| Crystal | Symmetry | Functional | Remark | net spin moment [μB/atom] |
|---|---|---|---|---|
| Gd3NCl6 | P-1, No. 2 | r²SCAN+rVV10 | the magnetic order is undecided | 0.00 |
| SnCu2Se2S | Cc, No. 9 | r2SCAN | - | 0.00 |
| Mo3Zn2O8 | P63mc, No. 186 | HSE06 | - | 0.00 |
| ZnMgNd2As2O2 | P-4m2, No. 115 | r²SCAN+rVV10 | 4f moments left out | 0.00 |
| Rh2O3 | R-3c, No. 167 | r2SCAN | - | 0.00 |
| AlCdAsSe | R3m, No. 160 | r2SCAN | - | 0.00 |
| chalcopyrite CuBSe2 | - | PBEsol | - | 0.00 |
| NiZr2P2 | P63/mmc, No. 194 | r2SCAN | - | 0.00 |
| InV2O6 | C2/m | HSE06 | - | 0.00 |
| AuLuGe | P63mc, No. 186 | r2SCAN | - | 0.00 |
| ZnMg3S4 | P-43m, No. 215 | r²SCAN+rVV10 | - | 0.00 |
| Sr2NiMoO6 | I4/m | r²SCAN+U | - | 0.00 |
| GdCu3Fe4O12 | Im-3 | r²SCAN+U | - | 0.00 |
| AgMnAs2O7 | C2 | HSE06 | - | 0.00 |
| AlLi5H8 | Cmmm, No. 65 | r2SCAN | - | 0.00 |
| NiBa3O4 | R-3c, No. 167 | HSE06 | the magnetic order is undecided | 0.00 |